{"formula": "Lu2MnSn2", "sg": "P4/mbm", "xc": "r²SCAN", "volume [Å³ per atom]": 24}
{"formula": "MoFeP", "sg": "Pnma", "xc": "BEEF-vdW", "density [g/cm³]": 8.32, "energy above competing phases [meV/atom]": -115, "states at Fermi level [per eV per atom]": 0.85}
{"formula": "NaIn8", "sg": "I4/mmm", "xc": "the RPA on formation and cohesion (on r2SCAN's orbitals)", "cohesive energy by the RPA [eV per atom]": 2.35}
{"formula": "In2Se2S", "sg": "I4_1md", "xc": "r²SCAN", "volume [Å³ per atom]": 34}
{"formula": "BaCa2Br6", "sg": "P-31m", "xc": "HSE", "computed band gap [eV]": 5.9}
{"formula": "CaAuBi(210) surface", "sg": "F-43m", "xc": "r²SCAN", "surface energy [J/m²]": 0.7}
{"formula": "Mg3Rh2Cu", "sg": "Cmmm", "case": "compare: elements", "xc": "LDA", "volume in LDA [Å³ per atom]": 14.12, "formation energy in LDA [eV per atom]": -0.369}
{"formula": "LiGdCl4", "sg": "I41/a", "xc": "r2SCAN+rVV10", "density [g/cm³]": 3.75, "energy above competing phases [meV/atom]": 10, "cohesive energy [eV/atom]": 4.35}
{"formula": "CdSc2O4", "sg": "Fd-3m", "xc": "HSE", "computed band gap [eV]": 4.5}
{"formula": "ScNi4Au", "sg": "F-43m", "xc": "r²SCAN", "density [g/cm³]": 10.23, "energy above competing phases [meV/atom]": -18, "cohesive energy [eV/atom]": 4.72, "states at Fermi level [per eV per atom]": 0.85}
{"formula": "LaRu2Si", "sg": "Cmcm", "xc": "the RPA on a reaction (on r2SCAN's orbitals)", "energy to give off solid La by the RPA [eV per La atom]": -0.04}
{"formula": "Mg3NiO4", "sg": "R-3m", "case": "start: r²SCAN", "xc": "G0W0@r2SCAN", "band gap by G0W0 from r2SCAN [eV]": 5.44, "least direct gap within one spin by G0W0 from r2SCAN [eV]": 5.61, "splitting of the conduction edge between the spins by G0W0 from r2SCAN [eV]": 0.08, "splitting of the valence edge between the spins by G0W0 from r2SCAN [eV]": 0.20}